r²SCAN run on amorphous InGaO_x (In/Ga = 1/5), Ga atom (bonded to 5 O; 3.03 Å from the defect) at interstitial H (charge -1; as H on metal; nearest metals In at 1.8 Å, Ga at 2.5 Å, Ga at 2.7 Å, Ga at 2.9 Å and Ga at 3.0 Å) (remark: not checked against measurements; a learned potential made the glass; usually not the lowest form at this charge; without the cell's charged background, about 0.2 eV higher per unit of positive charge; with the core hole its sign may differ) finished: initial-state chemical shift of the Ga 1s binding energy from its mean in the defect-free film = 0.26 eV, initial-state Ga 1s core-level binding energy shift relative to the same atom in the defect-free structure = 0.05 eV
ωB97X-D3(BJ) run on gas-phase adduct of WO(CH3O)2F2 with CH3OH preceding protonolysis to WO(CH3O)3F and HF, singlet state finished: H–F distance (bond formed in the reaction) = 2.27 Å, H-F Mayer bond order (bond formed by the reaction) = 0.00
rev-vdW-DF2 run on a bilayer of α-In2Se3-type In2S3 (fourfold side up) on α-In2Se3-type In2S3 (fourfold side down) sliding from AbBcA BaCcB to AbBcA CbAaC stacking, at +2% biaxial strain, sites lettered from the bottom, anions in capitals (remark: not checked against measurements) finished: fixed lattice constant (a = (1 + ε)a_monolayer at the applied strain ε) = 3.968 Å, change in the vacuum-to-vacuum electric potential difference, top minus bottom = -8.0 mV, switchable 2D polarisation (half the magnitude of the change in vertical dipole per unit area) = 0.035 pC/m, theoretical shear strength for interlayer slip = 417 MPa, 2D elastic tensor component C11 of one layer = 67.1 N/m, 2D elastic tensor component C12 of one layer = 26.1 N/m
binary-encounter-Bethe (BEB) theory on G0W0 levels//ωB97X-D3(BJ) run on gaseous Mo(NtBu)2(NH2), name: amidobis(tert-butylimido)molybdenum (remark: not checked against measurements) finished: electron collisional ionisation rate coefficient in a Maxwellian plasma with kT_e = 2 eV = 1.4e-15 m³/s, electron collisional ionisation rate coefficient in a Maxwellian plasma with kT_e = 3 eV = 9.4e-15 m³/s, electron collisional ionisation rate coefficient in a Maxwellian plasma with kT_e = 5 eV = 5.5e-14 m³/s, electron collisional ionisation rate coefficient in a Maxwellian plasma with kT_e = 10 eV = 2.7e-13 m³/s
HSE06 (relaxed in HSE06) run on hydrogen interstitial (H_i) in low-density amorphous InGaZnO4, density 5.53 g/cc, realization no. 3 of the 168-atom cell, electron chemical potential at the CBM, atomic reference ½H2 (remark: a learned potential made the glass; not checked against measurements) finished: formation energy at the most stable site in charge state +1 = -0.97 eV
r²SCAN run on Hf-substituted Zn2SnO4 (P4122) (3.12% Zn-site substitution, [Hf] = 7.7×10²⁰ cm⁻³), periodic neutral impurity centers, 6 O in the first coordination shell, pristine r2SCAN lattice vectors, non-SOC calculation (remark: the same calculation in HSE06 missed its lab check) finished: calculated energy gap change of the dopant-free host with an equal number of excess electrons in a homogeneous neutralizing background = -0.021 eV, optical gap widening in a charged cell of the undoped host with as many extra electrons and a uniform positive background = 1.361 eV, electron optical mass in the jellium-doped pure host at equal carrier density = 0.469 m₀, unscreened plasma frequency of the undoped host with the same number of electrons in a jellium background = 2.13 eV
PW6B95-D3(BJ)//ωB97X-D3(BJ) run on Pt(acac)2 + CH3 → Pt(CH3C(O)CHC(CH2)O)(acac) + CH4 in the gas phase, acac: acetylacetonate (remark: the same calculation in ωB97M-V missed its lab check on transition metals' reaction enthalpies) finished: ΔrH(298 K) = -52.6 kJ mol⁻¹
PBEsol ΔSCF on r2SCAN+rVV10 geometries run on pristine (010) facet of Pnma NiSi (smallest lattice constant b), surface Ni atom (bonded to 6 Si, and to W of the adsorbate; 1.3 Å below the adsorbate-free surface's top heavy atom) beside intact adsorbed WCl5, surface coverage 0.89 nm⁻² (remark: its lab check passed, but had no case like this; the thin slab distorts; the surface is metastable, as it has a lower form; at best metastable, as a reacted form is lower) finished: Ni 2p3/2 relative binding energy (substrate line set to zero) = -0.40 eV
RPBE on r2SCAN geometries run on MoP (space group P-6m2), dissolved Ca, rich limits set by the pure elements or spontaneous vacancies, ignoring other compounds (remark: the same calculation in r2SCAN missed its lab check; this route is in doubt) finished: equilibrium activation energy Q for diffusion via Mo vacancies in the Mo-rich limit, measured from its lowest-energy site = 5.56 eV, equilibrium activation energy Q for diffusion via Mo vacancies in the P-rich limit, measured from its lowest-energy site = 4.31 eV
HSE06 run on Al7BN8 (space group Cm), Cd on B's site, an ordered alloy (remark: a charge may not be stable; not checked against measurements) finished: zero-phonon line for electron capture in charge state 0 = 4.38 eV, lattice reorganization energy λ (e⁻ capture, initial q = 0) = 0.58 eV, mean phonon energy ħω for electron capture at q = 0 = 80 meV, Huang–Rhys factor (lower bound) for electron capture in the 0 charge state = 7.2, classical energy barrier to non-radiative electron capture by the defect in charge state 0 = 6.20 eV, vertical emission energy for radiative electron capture by the 0 state = 3.80 eV
PBEsol run on Co diffusion along the (10-13)[1-210] symmetric tilt grain boundary in hcp Ru (remark: the same calculation in r2SCAN missed its lab check) finished: ΔE_sub of Co relative to the most stable Co state there = 0.00 eV, energy of substitutional Co paired with an Ru-site vacancy, relative to the lowest-energy Co state there = 2.16 eV, energy of the Co interstitial/interstitialcy relative to the lowest-energy Co configuration there = 2.66 eV
r²SCAN run on Σ3 (111) symmetric tilt grain boundary about the [1-10] axis in CsCl-type RuAl, with Sn substituting for Al, number of solute atoms per unit GB area = 6.49 nm⁻² finished: shortest Sn-Ru contact = 2.74 Å, shortest Sn-Al contact = 3.26 Å, Bader charge on the tin solute = 0.58 e, grain boundary expansion relative to the clean boundary, measured along the boundary normal = 0.32 Å
HSE06 run on w-aluminum nitride, ruthenium-on-aluminum substitution, charge 0, spin 1/2, about C1 symmetry, nucleus: N with 3 Al at 1.84 to 1.88 Å and 1 Ru at 2.02 Å, 2.02 Å from the atom with the most spin, the lower in isotropic coupling's size of 2 such finished: ¹⁴N isotropic hyperfine coupling constant = 6.00 MHz, nitrogen-14 anisotropic hyperfine parameter (A∥ − a)/2 = 4.20 MHz, e²Qq/h (¹⁴N) = 1.66 MHz, electric field gradient asymmetry parameter = 0.26, N↑ − N↓ in the atom's Voronoi cell = 0.065 electrons, PAW-sphere s spin population of the atom = 0.002 electrons
HSE06 run on CdMg3Te4 (space group P-43m), bismuth-on-cadmium substitution, alloy with ordered site occupancies finished: zero-phonon line (ZPL) for hole capture at q = 0 = 1.84 eV, dFC (hole capture, initial charge state 0) = 0.85 eV, mean phonon energy of the q → q + 1 hole-capture transition with q = 0 = 13 meV, lower bound to the Huang-Rhys S factor for hole capture at a centre in charge state 0 = 65.8, classical barrier for nonradiative hole capture in charge state 0 = 0.29 eV, vertical emission energy for radiative hole capture by the 0 state = 0.99 eV
DD-r2SCAN run on rutile titania (space group P42/mnm), nickel-on-titanium substitution, spin state with total moment 0 μB for defect charge 0 and 1 μB for defect charge -1 (remark: the same atoms are lower as another defect; the spin is unsure; depends on the cell's size) finished: mass-weighted displacement ΔQ between charge states 0 and -1 = 2.68 amu^½ Å, max. atomic displacement, 0/-1 = 0.16 Å
rev-vdW-DF2 run on reaction WOF4* + Si* → WOF3* + SiF* on Si-terminated tetragonal WSi2(112) precovered with 12.9 O per nm², 1.24 nm² surface supercell (remark: the barrier may be too high, as the path starts above the reactants' lowest state; the surface itself rearranges; the layer rearranges into a higher form than its reference, and a lower one may exist; may include a further rebuilding of the surface) finished: length of the breaking W-F bond in the transition state = 1.98 Å, d(F–Si) at the transition state for the incipient bond = 2.19 Å, rigid-slab imaginary frequency at the first-order saddle point, given as a positive number = 107 cm^-1, net charge on the adsorbate at the saddle point (Bader partitioning) = -0.23 e, ΔE_ZPE‡ for the forward reaction = -0.02 eV
r²SCAN run on amorphous In-Ga-Zn oxide (In:Ga:Zn = 4:2:3), In atom (bonded to 5 O; 2.65 Å from the defect) at an O vacancy holding one H (charge -1; as H on metal; the missing O was bonded to 1 In, 1 Ga and 2 Zn; nearest metals Zn at 1.6 Å, Ga at 1.7 Å, Zn at 2.0 Å, In at 2.6 Å and Zn at 3.2 Å) (remark: such values missed their lab check, which had only other elements; a learned potential made the glass; it may ionize in a larger cell; metals trap two of the electrons, and in HSE06 such forms are almost never as stable as charge +1) finished: C_Q(¹¹⁵In) = 191 MHz, quadrupolar asymmetry parameter ηQ = 0.56
r2SCAN ΔSCF on r2SCAN+rVV10 geometries run on Ge(100)-(2×1) with two H atoms per dimer, one at each end, F atom (bonded to Ge of the surface; accepting an H bond from F) of reacted F2 (split into HF (with H from the slab, with no bond to the surface) and F (on Ge)), surface coverage 0.78 nm⁻² (remark: not checked against measurements; other products may be lower) finished: F 1s core-level shift (CLS) from F bonded to F in the free F2 molecule = -7.35 eV, initial-state F 1s CLS vs F bonded to F in F2(g) = -3.56 eV, screening contribution to the F 1s binding energy shift vs. F bonded to F in gaseous F2 = -3.79 eV
HSE06 run on B4 zinc(II) oxide, complex formed by a copper-on-zinc substitution and a vacant oxygen site, charge 0, spin 1/2, about Cs symmetry, nucleus: Cu with 3 O at 1.91 to 1.95 Å, part of the defect and with the most spin (remark: transition-metal guests' couplings missed their lab check; this charge is never the stable one; much of the isotropic part may be the PAW potential's error; the orbital term is left out, and may be large) finished: A_iso(⁶³Cu) = -233 MHz
rev-vdW-DF2 run on H abstraction step Ir(N,N′-dimethylacetamidinate)(CO)2* → Ir(CH3NC(CH3)NCH2)(CO)2* + H* on iridium(111) at an B precoverage of 23.6 nm⁻², 1.61 nm² cell, Me-amd: N,N'-dimethylacetamidinate (remark: this method missed its lab check on clean surfaces' barriers; the surface itself rearranges; the layer rearranges into a higher form than its reference, and a lower one may exist; the search may have missed a lower arrangement of the layer; the barrier may be too low, as DFT didn't follow the whole path) finished: forward activation barrier from the adsorbed reactant = 0.88 eV, Ea of the reverse step, with the products adsorbed apart as the reference = 3.24 eV, transition-state energy referenced to the vapour-phase reactant = -2.35 eV
r2SCAN+rVV10 run on Zr substituting for Cu at the coincidence interface of Al-terminated θ-CuAl2(001) with two sheets of graphene, one solute atom per 1.08 nm², matched at 3:20 surface cells, rotated by 15°, graphene strained by 3.5% and -0.4% (remark: not checked against measurements; an idealized interface, with no sites tried inside the graphene; a lower, rearranged form isn't counted) finished: segregation energy at the most stable site, relative to a substitutional site in bulk CuAl2 (negative = favorable segregation) = -1.25 eV
PBEsol on rescaled r2SCAN geometries run on Mo (space group Im-3m), Al-S pair (Al on Mo's site and S on Mo's site), 108-site supercell, 3.08 Å apart, on lattice sites 2.73 Å apart, sharing no host neighbours (remark: the same calculation in r2SCAN missed its lab check on indium's pairs in Cu and Ag; may not be converged with the k-mesh) finished: binding energy of the complex (positive if association is favoured) = -0.143 eV
HSE06 run on molybdenite (molybdenum disulphide) (space group P63/mmc), palladium-on-molybdenum substitution (remark: a less sure level; less sure for a partly filled d or f shell; a lower state may be missing) finished: (0/-1) acceptor level below the conduction band = 0.79 eV
LAK on r2SCAN geometries run on amorphous In-Ga-Zn-O (In:Ga:Zn = 3:1:1), O atom (bonded to 3 In and 1 Zn; 2.88 Å from the defect) at an O vacancy holding one H (charge -1; as H on metal; the missing O was bonded to 3 In and 1 Ga; nearest metals Ga at 1.6 Å, In at 1.8 Å, In at 2.3 Å, In at 2.7 Å and In at 3.4 Å) (remark: such values missed their lab check; a learned potential made the glass; metals trap two of the electrons, and in HSE06 such forms are almost never as stable as charge +1) finished: ¹⁷O C_Q = 2.58 MHz
HSE06 run on a Si dangling bond (backed by two Si and one O) with Sb in place of the Si near the interface of HfO2/SiO2 on Si(001), 0.5 Å into the Si from interface 4, the lower (001) face of Si against SiO2 (remark: one site in one model; not checked against measurements) finished: passivation reaction energy (negative if exothermic) exchanging atoms with rhombohedral Sb and Si (Fermi level at mid-gap of Si) = 0.01 eV
RPBE//rev-vdW-DF2 run on SiCl4* → SiCl3* + Cl* on Co-precovered, Si-terminated CoSi2(111) (5.4 Co/nm²), 1.12 nm² surface supercell (remark: the program warned about an electronic state; the saddle is mainly another motion than the bond's breaking; it binds differently on the clean surface) finished: TS energy shift, covered minus clean surface, gas-referenced = -1.20 eV
DD-PBE0 on HSE06 geometries run on alpha-quartz silicon dioxide (space group P3221), complex formed by an aluminum-on-silicon substitution and a sulfur-on-oxygen substitution, charge state 0, total spin 1/2, approximate point group C1 finished: sum of Al atomic spin populations = -0.01 electrons, sum of O atomic spin populations = 0.13 electrons, sum of S atomic spin populations = 0.87 electrons, sum of Si atomic spin populations = 0.01 electrons
r²SCAN run on antipolar o-ZrO2 (Pbca) with 6.25% La cation substitution compensated by 1.56% vacancies on the O sublattice, film constrained in plane to the (001) net of the polar phase, biaxially strained by +1%, own lowest-energy orientation, alloy modeled by one Zr30La2O63 SQS (remark: not checked against measurements) finished: calculated electronic band gap (counting any defect levels) = 4.04 eV
HSE06 on r2SCAN geometries run on amorphous In-Ga-Zn oxide (In:Ga:Zn = 2:1:2), O atom (bonded to 2 In and 2 Zn; 3.14 Å from the defect) at interstitial H (charge -1; as H on metal; nearest metals Zn at 1.7 Å, Zn at 1.7 Å, In at 3.2 Å, In at 3.2 Å and Zn at 3.5 Å) (remark: such values missed their lab check; a learned potential made the glass; usually not the lowest form at this charge) finished: ¹⁷O C_Q = 1.65 MHz
harmonic transition-state theory on optB88-vdW//rev-vdW-DF2 run on N2O* dissociation to NO* + N* on O/Rh(111) with 9.9 O atoms/nm², 1.01 nm² surface supercell (remark: the same calculation in rev-vdW-DF2 missed its lab check on clean surfaces' barriers; the barrier may be far too high, as the path may not begin at the reactant's lowest pose; the layer rearranges into a higher form than its reference, and a lower one may exist; the search may have missed a lower arrangement of the layer; the saddle is mainly another motion than the bond's breaking) finished: log10 kf(200 °C) in s⁻¹ = -4.9, log10 kf(300 °C) in s⁻¹ = -2.2, log10 kf(400 °C) in s⁻¹ = -0.3, common logarithm of the reaction probability per surface collision from the gas phase at 300 °C, layer blocking not included = -14.0
PBEsol on r2SCAN+rVV10 geometries run on P-doped rutile TiO2 (4 P on Ti sites and 1 Ti vacancy per 12 formula units), lowest-energy configuration in the search, zero-stress geometry, symmetry C2, a ≤ b along the parent rutile axes (remark: not checked against measurements; the rutile cell is partly reconstructed) finished: ⟨Z*aa⟩ of O = -2.42 e, bb component of the Born effective charge tensor averaged over O sites = -2.55 e, mean O Born charge Z* parallel to the c axis = -2.40 e
HSE06 on r2SCAN geometries run on amorphous InZnO_x (In/Zn = 1/2), O atom (bonded to 4 Zn; 3.92 Å from the defect) at interstitial H (charge +1; as a hydroxyl; nearest metals Zn at 2.3 Å, Zn at 2.5 Å, Zn at 2.5 Å, In at 2.6 Å and Zn at 2.7 Å) (remark: such values missed their lab check; a learned potential made the glass) finished: ¹⁷O C_Q = 1.26 MHz